Computed values

With transition-state theory on r²SCAN+rVV10, we obtain for the reaction Zn-O + H2 → Zn-H + H-O of one molecule with one Zn-O bond in amorphous Zn2SiO4 (at one 1.87 Å bond picked as typical, with the attacked Zn bonded to 4 O, and the leaving O to 1 Si and 2 Zn at angles of 111° and 127° to the bond) (remark: not checked against measurements; a learned potential made the glass; reducing the cations instead may be far more favourable; no tunnelling or back reaction) a base-10 logarithm of the ZPE-inclusive rate prefactor in s⁻¹ at 25 °C of 12.5, a base-10 logarithm of the ZPE-inclusive rate prefactor in s⁻¹ at 400 °C of 12.2 and a base-10 logarithm of the ZPE-inclusive rate prefactor in s⁻¹ at 900 °C of 12.0.
Calculations on the reaction Si-C + HBr → Si-Br + H-C of one molecule with one Si-C bond in organosilicate glass (SiCOH) with 25% of its bridges as Si-CH$_{2}$-Si (Si$_{32}$C$_{16}$O$_{48}$H$_{32}$ model) (one bond chosen for a low TS, 1.87 Å long, coordination 2 O + 2 C at the attacked Si and 2 H + 2 Si at the leaving C, angles to the bond at that C 109°, 110°, 111°) with transition-state theory on r²SCAN+rVV10 (remark: not checked against measurements; the glass is a bond-switching model; the highest of 2 saddles; rough, as the saddle's unstable mode wasn't resolved; no tunnelling or back reaction) yield a base-10 logarithm of the ZPE-inclusive rate prefactor in s⁻¹ at 900 °C of 12.7.
With transition-state theory on r²SCAN+rVV10, we obtain for the reaction Si-O + H2S → Si-SH + H-O of one molecule with one Si-O bond in SiO$_{2}$ glass with six Si atoms per OH group (represented by Si$_{36}$O$_{75}$H$_{6}$) (breaking one 1.63 Å bond, chosen for its low saddle-point energy, between an attacked Si with 4 O ligands and a leaving O linking 2 Si at an angle of 136°) (remark: not checked against measurements; the glass is a bond-switching model; no tunnelling or back reaction) a base-10 logarithm of the ZPE-inclusive rate prefactor in s⁻¹ at 900 °C of 13.0.
Calculations on the reaction B-O + H2S → B-SH + H-O of one molecule with one B-O bond in borophosphosilicate glass with a 3:2:14 molar ratio of boron to phosphorus to silicon (model composition Si$_{28}$B$_{6}$P$_{4}$O$_{75}$) (at a representative 1.36 Å B–O bond, attacked B coordinated by 3 O, leaving O by 1 B and 1 Si, B–O–Si angle 137°) with transition-state theory on r²SCAN+rVV10 (remark: not checked against measurements; the glass is a bond-switching model; the attacked bond doesn't fully break; no tunnelling or back reaction) yield a base-10 logarithm of the ZPE-inclusive rate prefactor in s⁻¹ at 25 °C of 14.1, a log10 of the first-order rate constant in s⁻¹ at 400 °C for a molecule adjacent to the bond of -0.1, a log10 of the rate in s⁻¹, normalized per bond, at the equilibrium gas loading for 1 bar and 400 °C of -9.1, a base-10 logarithm of the ZPE-inclusive rate prefactor in s⁻¹ at 400 °C of 13.2, a log10 of the first-order rate constant in s⁻¹ at 900 °C for a molecule adjacent to the bond of 5.3 and a log10 of the rate in s⁻¹, normalized per bond, at the equilibrium gas loading for 1 bar and 900 °C of -3.0.
Calculations on the reaction Ge-Se + H2S → Ge-SH + H-Se of one molecule with one Ge-Se bond in amorphous GeSe2 (at one 2.4 Å bond picked for a low transition state, with the attacked Ge bonded to 4 Se, and the leaving Se to 2 Ge at an angle of 81° to the bond) with transition-state theory on r²SCAN+rVV10 (remark: not checked against measurements; a learned potential made the glass; no tunnelling or back reaction) yield a base-10 logarithm of the ZPE-inclusive rate prefactor in s⁻¹ at 900 °C of 12.1.
Calculations on the reaction S-S + HBr → S-Br + H-S of one molecule with one S-S bond in amorphous GeS2 (at one 2.06 Å bond picked as typical, with the attacked S bonded to 2 S, and the leaving S to 1 S and 1 Ge at an angle of 96° to the bond) with transition-state theory on r²SCAN+rVV10 (remark: not checked against measurements; a learned potential made the glass; no tunnelling or back reaction) yield a base-10 logarithm of the ZPE-inclusive rate prefactor in s⁻¹ at 900 °C of 11.9.
Calculations on the reaction Zr-O + NH3 → Zr-NH2 + H-O of one molecule with one Zr-O bond in glassy Zr$_{2}$Al$_{2}$O$_{7}$ (d(Zr–O) = 2.03 Å, site selected for a low-lying TS and product, Zr attacked (7 O neighbours), O leaving (1 Al + 2 Zr, at 104° and 129° to the bond)) with transition-state theory on r²SCAN+rVV10 (remark: not checked against measurements; a learned potential made the glass; other bonds change too; includes the molecule's move from another atom, where it may react more easily; the attacked bond doesn't fully break; no tunnelling or back reaction) yield a base-10 logarithm of the ZPE-inclusive rate prefactor in s⁻¹ at 25 °C of 14.9, a base-10 logarithm of the ZPE-inclusive rate prefactor in s⁻¹ at 400 °C of 13.9 and a base-10 logarithm of the ZPE-inclusive rate prefactor in s⁻¹ at 900 °C of 13.7.
Calculations on the reaction Sn-O + NH3 → Sn-NH2 + H-O of one molecule with one Sn-O bond in glassy ZnSnO$_{3}$ (attack at the Sn of one SnO6 unit, on a typical 2.03 Å bond whose leaving O is linked to 1 Zn and 2 Sn at 106° and 128° to it) with transition-state theory on r²SCAN+rVV10 (remark: not checked against measurements; a learned potential made the glass; other bonds change too; includes the molecule's move from another atom, where it may react more easily; rough, as the saddle's unstable mode wasn't resolved; a higher saddle may lie on the way; no tunnelling or back reaction) yield a base-10 logarithm of the ZPE-inclusive rate prefactor in s⁻¹ at 25 °C of 14.3, a base-10 logarithm of the ZPE-inclusive rate prefactor in s⁻¹ at 400 °C of 13.7 and a base-10 logarithm of the ZPE-inclusive rate prefactor in s⁻¹ at 900 °C of 13.5.
With transition-state theory on r²SCAN+rVV10, we obtain for the reaction B-O + H2 → B-H + H-O of one molecule with one B-O bond in borosilicate glass with four B to 15 Si (modelled as Si30B8O72) (at one 1.36 Å bond picked as typical, with the attacked B bonded to 3 O, and the leaving O to 1 B and 1 Si at an angle of 149° to the bond) (remark: not checked against measurements; the glass is a bond-switching model; no tunnelling or back reaction) a base-10 logarithm of the ZPE-inclusive rate prefactor in s⁻¹ at 25 °C of 9.5, a log10 of the first-order rate constant in s⁻¹ at 400 °C for a molecule adjacent to the bond of -6.4, a log10 of the rate in s⁻¹, normalized per bond, at the equilibrium gas loading for 1 bar and 400 °C of -9.3, a base-10 logarithm of the ZPE-inclusive rate prefactor in s⁻¹ at 400 °C of 9.5, a log10 of the first-order rate constant in s⁻¹ at 900 °C for a molecule adjacent to the bond of 0.2 and a log10 of the rate in s⁻¹, normalized per bond, at the equilibrium gas loading for 1 bar and 900 °C of -2.6.
Calculations on the reaction W-O + HF → W-F + H-O of one molecule with one W-O bond in glassy WO$_{3}$ (a single typical 1.93 Å bond between the attacked W (bound to 6 O) and the leaving O (bound to 2 W, bond angle 109°)) with transition-state theory on r²SCAN+rVV10 (remark: not checked against measurements; a learned potential made the glass; its cells are open ones, with large voids; the attacked bond doesn't fully break; no tunnelling or back reaction) yield a base-10 logarithm of the ZPE-inclusive rate prefactor in s⁻¹ at 25 °C of 12.8, a base-10 logarithm of the ZPE-inclusive rate prefactor in s⁻¹ at 400 °C of 12.0 and a base-10 logarithm of the ZPE-inclusive rate prefactor in s⁻¹ at 900 °C of 11.8.
Calculations on the reaction Si-H + NH3 → Si-NH2 + H2 of one molecule with one Si-H bond in Si$_{52}$N$_{56}$H$_{16}$ supercell representing Si-rich amorphous SiN:H with 13 at% H (for a single site chosen for its low-energy transition state, bond length 1.48 Å, the Si under attack bound to 1 H and 3 N and the departing H to 1 Si) with transition-state theory on r²SCAN+rVV10 (remark: not checked against measurements; the glass is a bond-switching model; other bonds change too; includes the molecule's move from another atom, where it may react more easily; rough, as the saddle's unstable mode wasn't resolved; a higher saddle may lie on the way; no tunnelling or back reaction) yield a base-10 logarithm of the ZPE-inclusive rate prefactor in s⁻¹ at 25 °C of 14.6, a log10 of the first-order rate constant in s⁻¹ at 400 °C for a molecule adjacent to the bond of 3.1, a base-10 logarithm of the ZPE-inclusive rate prefactor in s⁻¹ at 400 °C of 13.3, a log10 of the first-order rate constant in s⁻¹ at 900 °C for a molecule adjacent to the bond of 7.1 and a base-10 logarithm of the ZPE-inclusive rate prefactor in s⁻¹ at 900 °C of 12.9.
With transition-state theory on r²SCAN+rVV10, we obtain for the reaction Zr-O + NH3 → Zr-NH2 + H-O of one molecule with one Zr-O bond in glassy ZrSiO$_{4}$ (one representative bond, d(Zr–O) = 1.99 Å, forming ∠Zr–O–Zr = 107° and 119°, attacked Zr bound to 6 O, leaving O to 3 Zr) (remark: not checked against measurements; a learned potential made the glass; other bonds change too; the attacked bond doesn't fully break; no tunnelling or back reaction) a base-10 logarithm of the ZPE-inclusive rate prefactor in s⁻¹ at 25 °C of 14.8, a base-10 logarithm of the ZPE-inclusive rate prefactor in s⁻¹ at 400 °C of 13.6 and a base-10 logarithm of the ZPE-inclusive rate prefactor in s⁻¹ at 900 °C of 13.3.
With transition-state theory on r²SCAN+rVV10, we obtain for the reaction Te-O + NH3 → Te-NH2 + H-O of one molecule with one Te-O bond in glassy TeO$_{2}$ (at one 1.84 Å bond picked for a low transition state, with the attacked Te bonded to 4 O, and the leaving O to 1 Te) (remark: not checked against measurements; a learned potential made the glass; the attacked bond doesn't fully break; no tunnelling or back reaction) a base-10 logarithm of the ZPE-inclusive rate prefactor in s⁻¹ at 900 °C of 13.5.
Calculations on the reaction Si-C + H2S → Si-SH + H-C of one molecule with one Si-C bond in hydrogenated amorphous silicon carbide (a-SiC:H, 42 at.% H, Si$_{40}$C$_{44}$H$_{60}$ cell) (at a representative 1.9 Å Si–C bond, with the attacked Si coordinated by 4 C, and the leaving C by 2 H and 2 Si at 106°, 108° and 109° to that bond) with transition-state theory on r²SCAN+rVV10 (remark: not checked against measurements; the glass is a bond-switching model; other bonds change too; the highest of 2 saddles; rough, as the saddle's unstable mode wasn't resolved; no tunnelling or back reaction) yield a base-10 logarithm of the ZPE-inclusive rate prefactor in s⁻¹ at 900 °C of 12.5.
With transition-state theory on r²SCAN+rVV10, we obtain for the reaction Si-O + HCl → Si-Cl + H-O of one molecule with one Si-O bond in low-density a-SiO$_{2}$ (one bond selected for low E$_{product}$, r = 1.64 Å, θ(Si–O–Si) = 134°, nearest neighbors of attacked Si: 4 O, of leaving O: 2 Si) (remark: not checked against measurements; the glass is a bond-switching model; rough, as the saddle's unstable mode wasn't resolved; no tunnelling or back reaction) a base-10 logarithm of the ZPE-inclusive rate prefactor in s⁻¹ at 25 °C of 10.2, a log10 of the first-order rate constant in s⁻¹ at 400 °C for a molecule adjacent to the bond of 1.5, a log10 of the rate in s⁻¹, normalized per bond, at the equilibrium gas loading for 1 bar and 400 °C of -2.3, a base-10 logarithm of the ZPE-inclusive rate prefactor in s⁻¹ at 400 °C of 10.5, a log10 of the first-order rate constant in s⁻¹ at 900 °C for a molecule adjacent to the bond of 5.4 and a log10 of the rate in s⁻¹, normalized per bond, at the equilibrium gas loading for 1 bar and 900 °C of 1.0.
With transition-state theory on r²SCAN+rVV10, we obtain for the reaction Al-O + NH3 → Al-NH2 + H-O of one molecule with one Al-O bond in glassy Al$_{2}$SiO$_{5}$ (single reaction site chosen for low E$_{TS}$ and low E$_{product}$, 1.72 Å bond, first shell of attacked Al: 4 O, of leaving O: 2 Al, θ(Al–O–Al) = 169°) (remark: not checked against measurements; a learned potential made the glass; other bonds change too; includes the molecule's move from another atom, where it may react more easily; the attacked bond doesn't fully break; no tunnelling or back reaction) a base-10 logarithm of the ZPE-inclusive rate prefactor in s⁻¹ at 25 °C of 13.9, a base-10 logarithm of the ZPE-inclusive rate prefactor in s⁻¹ at 400 °C of 13.2 and a base-10 logarithm of the ZPE-inclusive rate prefactor in s⁻¹ at 900 °C of 13.1.
With transition-state theory on r²SCAN+rVV10, we obtain for the reaction Si-N + HBr → Si-Br + H-N of one molecule with one Si-N bond in glassy Si$_{4}$O$_{5}$N$_{2}$ (one site chosen for a low-lying product: 1.75 Å bond, attacked Si with 2 O and 2 N neighbors, leaving N with 3 Si neighbors, angles to the bond 88° and 137°) (remark: not checked against measurements; a learned potential made the glass; no tunnelling or back reaction) a base-10 logarithm of the ZPE-inclusive rate prefactor in s⁻¹ at 900 °C of 12.9.
With transition-state theory on r²SCAN+rVV10, we obtain for the reaction Si-O + CH3OH → Si-OCH3 + H-O of one molecule with one Si-O bond in organosilicate glass (SiCOH) with one methyl group to three Si (modelled as Si30C10O55H30) (at one 1.62 Å bond picked for a low transition state, with the attacked Si bonded to 4 O, and the leaving O to 2 Si at an angle of 122° to the bond) (remark: not checked against measurements; the glass is a bond-switching model; a higher saddle may lie on the way; no tunnelling or back reaction) a base-10 logarithm of the ZPE-inclusive rate prefactor in s⁻¹ at 900 °C of 11.4.
Calculations on the reaction Si-C + CH3OH → Si-OCH3 + H-C of one molecule with one Si-C bond in H-free amorphous silicon oxycarbide with 9 at.% C (Si$_{42}$C$_{10}$O$_{64}$ model) (single site chosen for low TS energy, bond length: 1.94 Å, attacked Si coordination: 3 O + 1 C, leaving C coordination: 4 Si, angles to the bond at that C: 106°, 110°, 114°) with transition-state theory on r²SCAN+rVV10 (remark: not checked against measurements; the glass is a bond-switching model; no tunnelling or back reaction) yield a base-10 logarithm of the ZPE-inclusive rate prefactor in s⁻¹ at 900 °C of 11.4.
With transition-state theory on r²SCAN+rVV10, we obtain for the reaction Si-O + CH3OH → Si-OCH3 + H-O of one molecule with one Si-O bond in a-SiOCN containing 11 at.% H (Si$_{40}$O$_{40}$N$_{18}$C$_{10}$H$_{14}$ cell) (breaking one 1.63 Å bond, chosen for its low saddle-point energy, between an attacked Si with 4 O ligands and a leaving O linking 2 Si at an angle of 144°) (remark: not checked against measurements; the glass is a bond-switching model; no tunnelling or back reaction) a base-10 logarithm of the ZPE-inclusive rate prefactor in s⁻¹ at 900 °C of 11.9.
With transition-state theory on r²SCAN+rVV10, we obtain for the reaction Si-Si + HCl → Si-Cl + H-Si of one molecule with one Si-Si bond in amorphous SiO_x network with stoichiometry x = 1.5 (represented by Si$_{44}$O$_{66}$) (breaking one 2.38 Å bond picked to give a low-energy transition state, where the target Si bonds to 3 O and 1 Si and the outgoing Si to 2 O and 2 Si, making angles of 108°, 108° and 115° with the bond being broken) (remark: not checked against measurements; the glass is a bond-switching model; other bonds change too; the highest of 2 saddles; no tunnelling or back reaction) a base-10 logarithm of the ZPE-inclusive rate prefactor in s⁻¹ at 25 °C of 13.2, a log10 of the first-order rate constant in s⁻¹ at 400 °C for a molecule adjacent to the bond of 4.1, a log10 of the rate in s⁻¹, normalized per bond, at the equilibrium gas loading for 1 bar and 400 °C of 0.1, a base-10 logarithm of the ZPE-inclusive rate prefactor in s⁻¹ at 400 °C of 12.7, a log10 of the first-order rate constant in s⁻¹ at 900 °C for a molecule adjacent to the bond of 7.6 and a log10 of the rate in s⁻¹, normalized per bond, at the equilibrium gas loading for 1 bar and 900 °C of 2.7.
Calculations on the reaction Mg-O + NH3 → Mg-NH2 + H-O of one molecule with one Mg-O bond in glassy CaMgSi$_{2}$O$_{6}$ (at one 2.19 Å bond picked as typical, with the attacked Mg bonded to 6 O, and the leaving O to 1 Si, 2 Mg and 1 Ca at angles of 93°, 113° and 138° to the bond) with transition-state theory on r²SCAN+rVV10 (remark: not checked against measurements; a learned potential made the glass; other bonds change too; includes the molecule's move from another atom, where it may react more easily; no tunnelling or back reaction) yield a base-10 logarithm of the ZPE-inclusive rate prefactor in s⁻¹ at 25 °C of 14.3, a base-10 logarithm of the ZPE-inclusive rate prefactor in s⁻¹ at 400 °C of 13.0 and a base-10 logarithm of the ZPE-inclusive rate prefactor in s⁻¹ at 900 °C of 12.5.